Calculated properties

PBE run on ZrNb2MoN4 (P2/m) finished: theoretical energy band gap = 0.00 eV
PBE+D4 run on trigonal ordered Mg0.25Zn0.75O (P3m1), (0001)-plane biaxial strain: -3% finished: harmonic average of the effective mass of holes over crystal directions = 0.781 mₑ
PBEsol+D3(BJ) run on tetragonal Ca2 P2 Zn1 (I4/mmm) (remark: without LO-TO splitting) finished: highest Γ-point phonon frequency = 439 cm⁻¹
PBE+D3 run on LaCuNCl (R3m), at 3 GPa finished: volume per atom = 22.2 Å3/atom